First-principles data

* one adsorbed Bi atom on the bare (10-10) surface of GaN: transition-state theory on HSE06//r2SCAN+rVV10 with r2SCAN+rVV10's prefactor (remark: the same calculation in r2SCAN+rVV10 missed its lab check on barriers; assumes that the spin changes freely along the path) hopping rate per path in the easiest direction at 25 °C 0.0034 s⁻¹, hopping rate per path in the easiest direction at 100 °C 3.1 s⁻¹, hopping rate per path in the easiest direction at 250 °C 7300 s⁻¹, hopping rate per path in the easiest direction at 400 °C 540000 s⁻¹
* Hf adatom on Au(111): transition-state theory on PBEsol with r2SCAN+rVV10's prefactor (remark: the same calculation in r2SCAN+rVV10 missed its lab check on barriers; the adatom is metastable, as it's lower once it enters or rearranges the surface) hopping rate per path in the easiest direction at 25 °C 5.7e+10 s⁻¹, hopping rate per path in the easiest direction at 100 °C 1.2e+11 s⁻¹